| formula | system | theory | remark | result |
|---|---|---|---|---|
| Ir(CH2CHCH2)(CO)3 adsorbed on Ir(211) precovered with 7.7 CO per nm² | 1.82 nm² cell | RPBE//rev-vdW-DF2 | the same calculation in rev-vdW-DF2 missed its lab check on clean surfaces; an adsorbed state may be short-lived; it may split as it lands | chemisorption or physisorption energy (negative if bound) 1.08 eV; change in adsorption energy relative to the clean surface (positive = weaker binding) 2.80 eV |
| Ge(100)-(2×1), with one H on each dimer atom, after adsorbing 3.1 HCl per nm² | 1.28 nm² cell | HSE06//r2SCAN+rVV10 | a rebuilt layer, which a real surface needn't reach; r2SCAN+rVV10 missed its lab check on level shifts | vacuum level offset between the modified and unmodified surfaces (modified minus unmodified), referenced to the bulk-like region of the slab 0.96 eV |